DFT results

amorphous indium gallium zinc oxide with an atomic ratio of In:Ga:Zn = 3:2:1, O atom (bonded to 2 In and 2 Ga at 1.88 to 2.24 Å), defect-free, quenched sample 2; r²SCAN with semicore states (remark: such values missed their lab check; a learned potential made the glass; the sign means little, as η is near 1); C_Q(¹⁷O) -2.94 MHz